Computed values

Within r2SCAN, Pt<sub>3</sub>Yb<sub>5</sub> in P6<sub>3</sub>/mcm is found to have a reflectivity (450 nm) of 58 %, a reflectivity (550 nm) of 60 %, a reflectivity (633 nm) of 56 % and a reflectivity (650 nm) of 56 %. Within r2SCAN, Cu<sub>2</sub>La<sub>3</sub>Ni<sub>4</sub> in C2/m is found to have a reflectivity (450 nm) of 57 %, a reflectivity (550 nm) of 57 %, a reflectivity (633 nm) of 58 % and a reflectivity (650 nm) of 59 %. Within r2SCAN, Pd<sub>2</sub>RhSb<sub>4</sub> in C2/m is found to have a reflectivity (450 nm) of 57 %, a reflectivity (550 nm) of 58 %, a reflectivity (633 nm) of 59 % and a reflectivity (650 nm) of 60 %. Pt2NiAl in I4/mmm was studied in r2SCAN, where its reflectivity (450 nm) equals 58 %, its reflectivity (550 nm) equals 58 %, its reflectivity (633 nm) equals 57 % and its reflectivity (650 nm) equals 57 %. LaPt<sub>2</sub>Rh<sub>3</sub> in P6/mmm was studied in r2SCAN, where its reflectivity (450 nm) equals 59 %, its reflectivity (550 nm) equals 62 %, its reflectivity (633 nm) equals 67 % and its reflectivity (650 nm) equals 67 %. Within r2SCAN, Mg4In3Al in P4/mmm is found to have a reflectivity (450 nm) of 86 %, a reflectivity (550 nm) of 80 %, a reflectivity (633 nm) of 74 % and a reflectivity (650 nm) of 73 %. YbRh2Si2 in I4/mmm was studied in r2SCAN, where its reflectivity (450 nm) equals 44 %, its reflectivity (550 nm) equals 56 %, its reflectivity (633 nm) equals 55 % and its reflectivity (650 nm) equals 55 %. Within r2SCAN, Ir<sub>2</sub>SnY<sub>6</sub> in Immm is found to have a reflectivity (450 nm) of 47 %, a reflectivity (550 nm) of 51 %, a reflectivity (633 nm) of 52 % and a reflectivity (650 nm) of 52 %. Within r2SCAN, PtTh<sub>3</sub> in Cmcm is found to have a reflectivity (450 nm) of 69 %, a reflectivity (550 nm) of 72 %, a reflectivity (633 nm) of 73 % and a reflectivity (650 nm) of 73 %. NiRhY<sub>2</sub> in P4/mmm was studied in r2SCAN, where its reflectivity (450 nm) equals 40 %, its reflectivity (550 nm) equals 40 %, its reflectivity (633 nm) equals 53 % and its reflectivity (650 nm) equals 55 %. CrIr<sub>5</sub> in Cmmm was studied in r2SCAN, where its reflectivity (450 nm) equals 69 %, its reflectivity (550 nm) equals 69 %, its reflectivity (633 nm) equals 70 % and its reflectivity (650 nm) equals 70 %. BaBi<sub>2</sub>Zr in R-3m was studied in r²SCAN+rVV10, where its reflectivity (450 nm) equals 40 %, its reflectivity (550 nm) equals 37 %, its reflectivity (633 nm) equals 36 % and its reflectivity (650 nm) equals 37 %. AlRu<sub>2</sub>Y<sub>6</sub> in Immm was studied in r2SCAN, where its reflectivity (450 nm) equals 58 %, its reflectivity (550 nm) equals 56 %, its reflectivity (633 nm) equals 56 % and its reflectivity (650 nm) equals 57 %. Within r2SCAN, BiMg<sub>14</sub>Zn in Amm2 is found to have a reflectivity (450 nm) of 87 %, a reflectivity (550 nm) of 86 %, a reflectivity (633 nm) of 86 % and a reflectivity (650 nm) of 86 %. Within r2SCAN, Nb<sub>2</sub>RhTi<sub>3</sub> in Cmmm is found to have a reflectivity (450 nm) of 56 %, a reflectivity (550 nm) of 61 %, a reflectivity (633 nm) of 62 % and a reflectivity (650 nm) of 62 %. HfNiRuSc in F-43m was studied in r2SCAN, where its reflectivity (450 nm) equals 40 %, its reflectivity (550 nm) equals 41 %, its reflectivity (633 nm) equals 44 % and its reflectivity (650 nm) equals 45 %.